P-31c Ti3O(0001) on P-3m1 SnSe2(0001); r2SCAN+rVV10 (remark: this method failed a lab check: work of separation); W_sep: 3.78 J m-2
Si1−xSnx (x = 0.0625)/Ge heterostructure, (001) orientation, at the in-plane lattice constant of Si; HSE06+SOC; conduction band step from the first layer to the second layer: 0.418 eV; valence band step from the second layer to the first layer: -0.808 eV; calculated energy gap of the first layer: 0.846 eV; calculated energy gap of the second layer: 0.455 eV
Na(110) on BaF2(111) (fluorite structure); r2SCAN+rVV10; interfacial spacing d: 2.47 Å
Cmcm NiB(010)/I4/mmm SrGa4(112) interface; r2SCAN+rVV10; W_sep: 1.91 J m-2; shortest interatomic distance across the interface: 2.37 Å; interfacial contact potential: 1.32 eV
Cmcm BaZnOS(010)/Fddd RuAl2(001) heterojunction; r2SCAN+rVV10 with HSE06 band edges; valence band step from the substrate to the film: -3.00 eV; conduction band step from the substrate to the film: -0.21 eV
ZnxCd1−xS (x = 0.375)/InxGa1−xP (x = 0.5) heterostructure, (110) orientation, at the in-plane lattice constant of Ge; HSE06+SOC (remark: this method failed a lab check: barrier for electrons); conduction band step from the first layer to the second layer: 0.486 eV
film of CuPd(110) on BaSO4(001) (baryte type); r2SCAN+rVV10; interfacial spacing d: 2.05 Å
P63/mmc MoS2(0001)/I-42d CuInTe2(103) heterojunction; r2SCAN+rVV10 with HSE06 band edges; valence band step from the substrate to the film: -0.70 eV; conduction band step from the substrate to the film: -0.08 eV